Computed values

Formula & Symmetry & System & Theory & Remark & Result \\
\hline
Cu₅Ge & C2/m & (100) face, 3.8 Å slab & SG4 & doubtful: it includes the strain energy of another functional's geometry & surface energy 1.79 J/m^2 \\
tetragonal BaO₂ & I4/mmm & B replacing O, on 1 of 16 sublattice sites & DD-RSH-CAM & - & theoretical widest band gap in the vicinity of the Fermi level 3.322 eV; theoretical energy of the lowest unoccupied state relative to the highest occupied state 1.770 eV; total spin magnetic moment of the cell 1 μB; largest on-site spin moment 0.081 μB \\